Calculated properties

When Ga<sub>6</sub>PAs<sub>2</sub>Sb<sub>3</sub> (Pm, no. 6) (-1.5% uniaxial strain along [001]) is calculated with DFT (PBE), the energy relative to the unstrained cell is 1.876 meV/atom and the uniaxial stress, positive in tension is -1.438 GPa. We ran MACE-MPA-0+D3(BJ) (machine-learned potential) on aluminium trichloride (C2/m, no. 12) (+1.5% biaxial strain in the (001) plane) and found that its energy relative to the unstrained cell is 2.944 meV/atom and its mean in-plane stress, positive in tension is 1.355 GPa. We ran PET-OMat-S (machine-learned potential) on In<sub>2</sub>GaN<sub>3</sub> (P3m1, no. 156) (-1.5% biaxial strain in the (0001) plane) and found that its energy relative to the unstrained cell is 5.420 meV/atom and its mean in-plane stress, positive in tension is -4.086 GPa. When W2MoO9 (Cmmm) (-4.5% biaxial strain in the (010) plane) is calculated with DFT (PBEsol) (remark: doubtful), the energy relative to the unstrained cell is 105.6 meV/atom. We ran DFT-LDA on graphite (C) (P63/mmc) (-2.4% biaxial strain in the (0001) plane, other dimensions held) and found that its energy relative to the unstrained cell is 44.26 meV/atom and its mean in-plane stress, positive in tension is -35.20 GPa. When YScNb<sub>2</sub>O<sub>8</sub> (P2, no. 3) (+0.75% biaxial strain in the (001) plane) is calculated with MACE-MPA-0 (machine-learned potential), the energy relative to the unstrained cell is 0.995 meV/atom and the mean in-plane stress, positive in tension is 1.659 GPa. When PdNiGe2 (P21/c) (-1.5% biaxial strain in the (001) plane) is calculated with SevenNet-0 (machine-learned potential), the energy relative to the unstrained cell is 1.800 meV/atom and the mean in-plane stress, positive in tension is -1.262 GPa. When ordered Cd<sub>0.8</sub>Hg<sub>0.2</sub>Te (R3m, no. 160) (+0.8% biaxial strain in the (0001) plane) is calculated with PET-OMat-S (machine-learned potential), the energy relative to the unstrained cell is 0.982 meV/atom and the mean in-plane stress, positive in tension is 0.522 GPa. When AuCuSn<sub>2</sub> (P-3m1, no. 164) (-1.5% uniaxial strain along [0001]) is calculated with DFT-LDA (remark: doubtful), the energy relative to the unstrained cell is 2.441 meV/atom. When GeSi<sub>5</sub> (I-4m2, no. 119) (-1% biaxial strain in the (110) plane) is calculated with PET-MAD-S 1.6 (machine-learned potential), the energy relative to the unstrained cell is 1.773 meV/atom and the mean in-plane stress, positive in tension is -1.438 GPa. When ordered Sn<sub>0.25</sub>Si<sub>0.25</sub>Ge<sub>0.5</sub> (P-4m2, no. 115) (-2% uniaxial strain along [100]) is calculated with PBE+D3(BJ), the energy relative to the unstrained cell is 3.464 meV/atom and the uniaxial stress, positive in tension is -2.125 GPa. When InGa3As2Sb2 (Cmm2) (+2% biaxial strain in the (001) plane, other dimensions held) is calculated with SevenNet-0 (machine-learned potential), the energy relative to the unstrained cell is 6.423 meV/atom and the mean in-plane stress, positive in tension is 1.756 GPa.